CuAsO (space group Pnma)
functional: r2SCAN+rVV10
remark: doubtful: it includes the strain energy of another functional's geometry
formation energy per atom: -0.5 eV/atom